Simulation summary

Compound	Symmetry	System	Functional	Remark	Result
gas-phase reaction SiHMe(OEt)2 → Si(OEt)2 + CH4	-	-	transition-state theory on ωB97M(2)//PBE0-D3(BJ)	not checked against measurements	log10 of the high-pressure-limit rate constant in s⁻¹ at 200 °C -27.1; log10 of the high-pressure-limit rate constant in s⁻¹ at 300 °C -20.1; log10 of the high-pressure-limit rate constant in s⁻¹ at 400 °C -15.1
amorphous SiO2 with 4.1 OH/nm²	-	band of the antisymmetric Mo-Cl stretch of Cl bonded to Mo (mixed with the skeletal bend at Mo bonded to four Cl and two O; skeletal bend at Si bonded to four O; 2 modes per cell) at the reacting site before the step O-H* + O-MoCl4* → (O)2MoCl3* + HCl (earlier: MoCl5 binds at O-H and loses Cl as HCl), computational cell 1.5 nm² in area	rev-vdW-DF2	not checked against measurements; one small patch, and a learned potential made the glass; less sure, as it couples to atoms that were held	IR intensity per cell from the dynamic dipole normal to the surface 6.1 km/mol
amorphous Si3N4 with 4.3 NH2 and 4.3 NH per nm²	-	dicarbonyl(methylcyclopentadienyl)(nitrosyl)molybdenum adsorbed on a full inhibitor layer of acetic acid (bound by AcOH + NH2* → C2H3O2* + NH3; 4.3 per nm²), less one molecule per cell,, 1.16 nm² cell, gas at 10 Pa	transition-state theory on r2SCAN+rVV10	not checked against measurements; one patch of a glass that a learned potential made; the slab has a lower form; with estimated vibrations	log10 of the equilibrium fractional coverage by the intact molecule at 250 °C, ignoring reactions -6.5
amorphous Al2O3 with 7.2 OH per nm²	-	S atom (bonded to O of the surface; accepting 2 H bonds from O) of adsorbed atomic S, coverage 0.90 per nm²	PBEsol ΔSCF on r2SCAN+rVV10 geometries	not checked against measurements; one small patch, and a learned potential made the glass; the surface is metastable, as it has a lower form; at best metastable, as a reacted form is lower; less sure, as electrons probably drifted into a level that the hole pulls down	S 2p3/2 chemical shift referenced to the sulfur atom bonded to 2 H in the free H2S molecule -2.69 eV
Ru(0001), with a quarter layer of O in hcp hollows (2×2)	-	Mo atom (in Cl4Mo; bonded to 4 Cl, and to 3 Ru of the surface) of reacted MoCl5 (split into Cl4Mo (on Ru) and Cl (on Ru)), coverage 0.99 per nm²	PBEsol ΔSCF on r2SCAN+rVV10 geometries	not checked against measurements; other products may be lower; less sure for a transition metal in a compound	Mo 3d5/2 chemical shift ΔE_B referenced to Mo with 6 C neighbours in hexacarbonylmolybdenum vapour after adding the work function of the surface without the adsorbate -1.00 eV
Cu(Me-amd) adsorbed on Cu(111)	-	Me-amd: N,N'-dimethylacetamidinate	detailed balance with unit sticking on optB88-vdW//rev-vdW-DF2	the same calculation in rev-vdW-DF2 missed its lab check on binding energies	base-10 logarithm of the desorption rate constant in s⁻¹ at 200 °C -12.3; base-10 logarithm of the desorption rate constant in s⁻¹ at 300 °C -6.7; base-10 logarithm of the desorption rate constant in s⁻¹ at 400 °C -2.9
TiN(001)/amorphous Al2O3/TiN(001) with an excess of 5.2 O atoms nm⁻²	-	O vacancy (3.8 Å into the amorphous Al2O3 from the electrode's outer plane; nearest its centre are Al at 2.1 Å, O at 2.4 Å and O at 2.4 Å) in a stack	PBEsol on r2SCAN geometries	atoms' shifts narrowly missed their lab check; one small model of the interface; the stack has a lower, rebuilt form	initial-state contribution to the defect-induced Al 2p binding-energy shift of an atom 3.0 Å from the defect's center -0.33 eV; initial-state ΔBE(Al 2p) due to the defect (single atom, lower ΔBE of 2 site types 3.1 Å from defect center) -0.15 eV; initial-state Al 2p core-level shift (CLS) in binding energy due to the defect for a single atom at 3.1 Å from its centre (higher in value of 2 inequivalent sites there) 0.21 eV; initial-state contribution to the defect-induced Al 2p binding-energy shift of an atom 3.2 Å from the defect's center -0.15 eV; initial-state contribution to the defect-induced O 1s binding-energy shift of an atom 3.3 Å from the defect's center 0.16 eV
t-Hf0.5Zr0.5O2 (100) slab in vacuum (P42/nmc, 8 cation layers)	-	hkl relative to a 3.6 Å × 3.6 Å × 5.2 Å cell, alternating Hf and Zr cation planes, each surface covered with 2 H2O per 37 Å² cell	r2SCAN+rVV10	not checked against measurements	bond length averaged over cation layer 1 as counted from each of the two surfaces 2.113 Å; bond length averaged over cation layer 2 as counted from each of the two surfaces 2.164 Å; bond length averaged over cation layer 3 as counted from each of the two surfaces 2.147 Å; bond length averaged over cation layer 4 as counted from each of the two surfaces 2.154 Å
In3Lu5	P63/mcm	crystal structure from r2SCAN	LAK	a lower, magnetic state may exist	mean Fermi velocity v_F 2.31 ×10⁵ m/s
the aqueous cleavage of the Si-O bond of Si(CH3)3-OSiH3 (a cluster model of a low-k organosilicate) by OH⁻ with N(CH3)4⁺	-	3 further explicit waters, etchant at 1 mol/L, its parts already together, associative path	LC-ωPBE-D3(BJ)/SMD//B3LYP-D4	this method missed its lab check	Gibbs free energy of association of the separated reactants into the reactant complex at 25 °C 24.0 kJ/mol; Gibbs free energy change at 25 °C from the separated reactants to transition state 1 (Si-O bond-forming step) 75.2 kJ/mol; ΔG(INT) vs. separated reactants (adduct, 25 °C) 55.7 kJ/mol; Gibbs free energy of TS2 (Si–O bond cleavage) relative to the separated reactants at 25 °C 64.1 kJ/mol; product-complex free energy at 25 °C, referenced to the free reactants -3.9 kJ/mol
clean NiAl(110)	-	F atom (bonded to Al of the surface) of reacted hexafluorobutadiene (split into 2 × F (on Al) and C4F4 (on Al and Ni)), adsorbate coverage of 1.08 per nm²	PBEsol ΔSCF on r2SCAN+rVV10 geometries	its lab check passed, but had no case like this; other products may be lower	F 1s core-level binding energy relative to E_F (calibrated against one experimental peak) 683.37 eV
adsorbed CH3NHCH2 on Rh(111)	-	-	RPBE//rev-vdW-DF2	the same calculation in rev-vdW-DF2 missed its lab check	formation energy referenced to gas-phase CH4, NH3 and H2 2.16 eV
a regular Si-Si bond near the interface of SiO2 on Si0.5Ge0.5(001) strained to Si	-	1.4 Å into the Si0.5Ge0.5 from interface 1, at a site bonded to 1 Ge + 1 O + 2 Si	hybrid DFT (HSE06)	one site in one model; one charge is only metastable; this method missed its lab check	ε(+2/0) − E_VBM, Si0.5Ge0.5 -1.08 eV; E_c − E(+2/0), Si0.5Ge0.5 1.82 eV; E(+2/0) − E_V, with E_V of amorphous SiO2 2.90 eV; conduction band minimum of amorphous SiO2 minus the (+2/0) charge transition level 4.57 eV; ε(0/-1) − E_VBM, Si0.5Ge0.5 0.87 eV; E_c − E(0/-1), Si0.5Ge0.5 -0.13 eV
gaseous Cu(O2CH)	-	name: (formato)copper	binary-encounter-Bethe (BEB) theory on Hartree-Fock orbitals with an ωB97M-V threshold	not checked against measurements; its ionization threshold is unsure; Hartree-Fock's electronic state may differ from DFT's	total electron-impact ionization cross section at 10 eV 0.0346 Å²; total electron-impact ionization cross section at 12 eV 0.191 Å²; total electron-impact ionization cross section at 15 eV 0.764 Å²; total electron-impact ionization cross section at 20 eV 2.05 Å²; total electron-impact ionization cross section at 30 eV 4.27 Å²; total electron-impact ionization cross section at 50 eV 6.56 Å²
amorphous In-Ga-Zn-O (In:Ga:Zn = 5:1:6)	-	O atom (of a hydroxyl; neighbours In at 2.14 Å (which has 5 O), In at 2.20 Å (6 O), Zn at 2.47 Å (5 O); H at 0.994 Å; 0.99 Å from the defect) at interstitial H (charge +1; as a hydroxyl; nearest metals In at 2.5 Å, In at 2.7 Å, In at 2.7 Å, Zn at 2.8 Å and Zn at 3.0 Å)	HSE06 on r2SCAN geometries	such values missed their lab check; a learned potential made the glass	¹⁷O C_Q -4.48 MHz; EFG asymmetry parameter η 0.79
SiOCN (amorphous, 11 at% H, model formula Si40O40N18C10H14)	-	reaction Si-N + H2O → Si-OH + H-N of one molecule with one Si-N bond, at one 1.76 Å bond picked as typical, with the attacked Si bonded to 2 O and 2 N, and the leaving N to 3 Si at angles of 119° and 124° to the bond, with the molecule beside it, before it reacts	r2SCAN+rVV10	the glass is a bond-switching model	Bader charge on Si at the site of attack 3.19 e; Bader charge of the leaving nitrogen -2.31 e; Bader effective charge of the O atom originating from the molecule -1.25 e; q_Bader(transferred H) 0.63 e
the product complex of the gas-phase ligand exchange CuCl + SiH2I2 → CuI + SiH2ClI	-	singlet	PW6B95-D3(BJ)//ωB97X-D3(BJ)	not checked against measurements	enthalpy minus the summed enthalpies of the isolated reactants, all at 298 K -145.5 kJ/mol
alpha-GeTe	R3m	Sb on Ge's site	r2SCAN+rVV10 with HSE06 band edges	a further charge may be stable; this method missed its lab check	highest stable charge state 1 e; lowest value of q among the stable charge states 0.00 e
clean Si0.5Ge0.5(001)-2×1	-	band of the umbrella of SiH3 bonded to Si (one mode per cell) at the reacting site after the step SiH4(g) → SiH3* + H* (at the two atoms of one dimer (bare Si and bare Si)), 2.5 nm² cell	DFT-PBEsol	not checked against measurements; the product may have lower forms	IR intensity per cell from the dynamic dipole normal to the surface 100 km/mol
gaseous NbO(OMe)2⁻	-	singlet, anion of: dimethoxooxoniobium	ωB97X-D3(BJ)	-	zero-point vibrational energy (ZPVE) 2.305 eV
CsCl-type ReTi	-	single-crystalline, specularity parameter p = 0, average over crystal orientations	r2SCAN + a Boltzmann size-effect model	not checked against measurements; its bulk resistivity comes from a calculation that missed its lab check	ρ(295 K) of a square wire, w = h = 5 nm 19.0 μΩ·cm; ρ(295 K) of a square wire, w = h = 10 nm 12.7 μΩ·cm; ρ(295 K) of a square wire, w = h = 20 nm 9.55 μΩ·cm; ρ(295 K) of a square wire, w = h = 50 nm 7.68 μΩ·cm
glassy InGaZnO4	-	O atom (bonded to 1 Ga and 2 Zn; 2.11 Å from the defect) at interstitial H (charge +1; as a hydroxyl; nearest metals Zn at 2.5 Å, Zn at 2.5 Å, In at 2.6 Å, Zn at 2.7 Å and Ga at 3.1 Å)	HSE06 on r2SCAN geometries	such values missed their lab check; a learned potential made the glass; includes a lasting rearrangement of the glass; the sign means little, as η is near 1	¹⁷O C_Q -3.60 MHz
cubic Y2O3	Ia-3	V(Y), lowest-energy configuration for each charge state	DD-r2SCAN	its two charges lie on unlike sites or axes; not checked against measurements	(0/−3) defect level above the top of the valence band 2.45 eV; pressure coefficient of the (0/-3) transition level relative to the valence band maximum 19 meV/GPa; pressure coefficient of E_C − ε(0/-3) 10 meV/GPa
Si3Ge in the P-4m2 structure with 2.08% substitution of Ge by P (dopant density 2.5×10²⁰ cm⁻³)	-	ordered alloy supercell, periodic charge-neutral doping, pristine r2SCAN lattice constants, SOC not included	DFT (r2SCAN)	not checked against measurements; the sampled k-points may miss some valleys	E_F − E_C 0.250 eV